{"formula": "dissociation of adsorbed MoBr₄ into adsorbed MoBr₃ and Br on C₂H₅-precovered Mo(110) (3.6 C₂H₅ per nm²)", "case": "1.12 nm² surface supercell", "xc": "r2SCAN+rVV10//rev-vdW-DF2", "remark": "the same calculation in rev-vdW-DF2 missed its lab check on clean surfaces' barriers; the saddle has no imaginary mode on a rigid slab; the clean surface's value is doubtful; an earlier saddle may be higher; further bonds break past the saddle", "change in transition-state energy from the clean surface, with both energies relative to the gas [eV]": 1.86}
{"formula": "the reaction Ir(CH2CHCH2)3* → Ir(CH2CHCH2)2(CH2CHCH)* + H* on Ir(111) precovered with 5.6 CO per nm²", "case": "1.61 nm² cell", "xc": "RPBE//rev-vdW-DF2", "remark": "the barrier may be too high, as the path starts above the reactants' lowest state; the clean surface was searched harder than the layer; it binds differently on the clean surface", "change in transition-state energy from the clean surface, with both energies relative to the gas [eV]": 0.76}
{"formula": "conversion of surface-bound CH₃OH to surface-bound CH₂OH and one H adatom on Rh(111) with acac preadsorbed at an areal density of 1.3 nm⁻²", "case": "1.57 nm² cell, acac: acetylacetonate", "xc": "RPBE//rev-vdW-DF2", "remark": "the clean surface's cell may differ in width", "change in transition-state energy from the clean surface, with both energies relative to the gas [eV]": -0.02}
{"formula": "the reaction Ru(acac)2(CO)2* → Ru(acac)(CO)2* + acac* on Ru(0001) precovered with 5.0 H per nm²", "case": "1.59 nm² cell, acac: acetylacetonate", "xc": "rev-vdW-DF2", "remark": "this method missed its lab check on clean surfaces' barriers; the search may have missed a lower arrangement of the layer; DFT didn't follow the whole path; the clean surface's value is doubtful", "change in transition-state energy from the clean surface, with both energies relative to the gas [eV]": 0.17}
{"formula": "MoF₅(a) → MoF₄(a) + F(a) on Si-terminated Mo₃Si(110) predosed to a coverage of 17.7 Mo atoms/nm²", "case": "1.35 nm² surface supercell", "xc": "optB88-vdW//rev-vdW-DF2", "remark": "the same calculation in rev-vdW-DF2 missed its lab check on clean surfaces' barriers; the clean surface's value is doubtful; further bonds break past the saddle", "change in transition-state energy from the clean surface, with both energies relative to the gas [eV]": -3.13}